OFR2 predicts that Sc incorporated on the Hf sublattice in HfVCo<sub>4</sub> (F-43m, no. 216) (1 in 4) has a density of states within about 0.4 eV of the Fermi level of 1.347 states/eV per atom, a spin polarisation near the Fermi level of 3.17 % and a largest spin moment on one atom of 1.295 μB.
r2SCAN+rVV10 predicts that a neutral Cr-on-Co antisite (site 4 of 4) in Hf3CrCo8 (R3m) (36-atom cell) has a density of states within about 0.4 eV of the Fermi level of 0.877 states/eV per atom, a spin polarisation near the Fermi level of -33.51 %, a net spin moment of the cell of 40.98 μB and a largest spin moment on one atom of 3.354 μB.
OFR2 gives Ti<sub>3</sub>Ir<sub>2</sub>NiInAl<sub>2</sub> (Amm2, no. 38) a density of states within about 0.4 eV of the Fermi level of 0.406 states/eV per atom.
DFT-HSE06 predicts that I incorporated on the Te sublattice (4-fold site) in Sc<sub>3</sub>Te<sub>4</sub> (Pbam, no. 55) (1 in 16) has a density of states within about 0.4 eV of the Fermi level of 0.302 states/eV per atom.
r2SCAN+rVV10 predicts that Ag<sub>6</sub>GaSn (P4/mmm, no. 123) (remark: doubtful) has a density of states within about 0.4 eV of the Fermi level of 0.277 states/eV per atom.
DFT-r2SCAN gives Al incorporated on the Ga sublattice in Mg<sub>3</sub>Ga (Pmmn, no. 59) (1 in 8) (remark: doubtful) a density of states within about 0.4 eV of the Fermi level of 0.373 states/eV per atom.
vdW-DF-C09 predicts that ordered Hf<sub>1.5</sub>Zr<sub>0.5</sub>N (P-3m1, no. 164) has a density of states within about 0.4 eV of the Fermi level of 0.678 states/eV per atom.
MS-PBEl predicts that the (100) surface of TiCu<sub>2</sub> (Cmcm, no. 63) (15.7 Å film) has a density of states within about 0.4 eV of the Fermi level of 0.824 states/eV per atom.
HISS predicts that Hf incorporated on the Ta sublattice (next to 7 Al, 5 Cu, 1 Ta and 3 W) in Ta<sub>3</sub>WCu<sub>4</sub>Al<sub>4</sub> (Cm, no. 8) (1 in 9) has a density of states within about 0.4 eV of the Fermi level of 0.284 states/eV per atom.
DFT-HSE06 predicts that Hf incorporated on the Ta sublattice (site 2 of 4) in Ta<sub>2</sub>NbCN<sub>2</sub> (Cm, no. 8) (1 in 12) has a density of states within about 0.4 eV of the Fermi level of 0.327 states/eV per atom.
DFT-PBEsol gives a neutral Cr vacancy in CuGaCr4S8 (F-43m) (28-atom cell) (remark: not the ground state) a density of states within about 0.4 eV of the Fermi level of 0.332 states/eV per atom, a spin polarisation near the Fermi level of 80.60 %, a net spin moment of the cell of 17.94 μB and a largest spin moment on one atom of 2.669 μB.
DFT (LDA) gives Hf<sub>2</sub>Ge (I4/mcm, no. 140) a density of states within about 0.4 eV of the Fermi level of 0.453 states/eV per atom.
DFT (LDA) gives Li incorporated on the Ti sublattice in TiAu<sub>4</sub> (C2/m, no. 12) (1 in 6) a density of states within about 0.4 eV of the Fermi level of 0.416 states/eV per atom.
rev-vdW-DF2 predicts that neutral Y on the Pd site in Y<sub>2</sub>PdAuAl<sub>4</sub> (Amm2, no. 38) (32-atom cell) has a density of states within about 0.4 eV of the Fermi level of 0.406 states/eV per atom.
HSE12s predicts that Sc4IrNiCu2 (R-3m) has a density of states within about 0.4 eV of the Fermi level of 0.539 states/eV per atom.
DFT-PBEsol gives a neutral vacancy on the Rh sublattice (14-fold site) in CrRh<sub>4</sub>Ga<sub>3</sub> (R-3m, no. 166) (32-atom cell) a density of states within about 0.4 eV of the Fermi level of 0.602 states/eV per atom, a spin polarisation near the Fermi level of 48.85 %, a net spin moment of the cell of 12.28 μB and a largest spin moment on one atom of 3.002 μB.
HISS predicts that HfTaGa (Ima2, no. 46) has a density of states within about 0.4 eV of the Fermi level of 0.295 states/eV per atom.
DFT-r2SCAN predicts that a neutral vacancy on the Ni sublattice (next to 4 Cu and 8 Ni) in Ni<sub>3</sub>Cu (Cmmm, no. 65) (32-atom cell) has a density of states within about 0.4 eV of the Fermi level of 1.040 states/eV per atom, a spin polarisation near the Fermi level of -67.42 %, a net spin moment of the cell of 14.17 μB and a largest spin moment on one atom of 0.714 μB.
DFT-PBEsol predicts that V<sub>3</sub>GaN (Cmcm, no. 63) has a density of states within about 0.4 eV of the Fermi level of 0.789 states/eV per atom.
optB88-vdW gives Ga substituting for Si (next to 3 Ge, 3 Mo, 2 Si and 1 Ta) in TaMo3Ge4Si4 (Pm) (25% Ga) a density of states within about 0.4 eV of the Fermi level of 0.415 states/eV per atom.
r2SCAN+rVV10 gives Cr<sub>3</sub>OsS<sub>4</sub> (P-1, no. 2) a density of states within about 0.4 eV of the Fermi level of 0.490 states/eV per atom.
optB86b-vdW gives CaPd<sub>4</sub>P<sub>2</sub> (P4<sub>2</sub>/mnm, no. 136) a density of states within about 0.4 eV of the Fermi level of 0.521 states/eV per atom.
DFT-r2SCAN gives Fe<sub>2</sub>Pd<sub>9</sub>Ni (P4/mmm, no. 123) a density of states within about 0.4 eV of the Fermi level of 0.822 states/eV per atom, a spin polarisation near the Fermi level of -47.07 % and a largest spin moment on one atom of 3.554 μB.
DFT-r2SCAN predicts that Cl substituting for N in Zr8C5N3 (R-3m) (1 in 6) has a density of states within about 0.4 eV of the Fermi level of 0.259 states/eV per atom.